Simulation summary

| formula | symmetry | system | functional | calculated maximum gap around the Fermi energy [eV] | calculated gap between the highest occupied and lowest unoccupied levels [eV] |
|---|---|---|---|---|---|
| Li$_2$Zn$_2$PAs | R3m | neutral lithium on the zinc site (10-fold site), +1.2% biaxial strain in the (0001) plane (cubic {111}), 24-atom supercell | DFT-PBE | 0.947 | 0.000 |